At the DFT (r2SCAN) level, Ir4MnNb3 (space group Pmma, #51) shows an average net Bader charge per Nb atom of 1.31 e, an average net Bader charge per Mn atom of 0.76 e and an average net Bader charge per Ir atom of -1.17 e.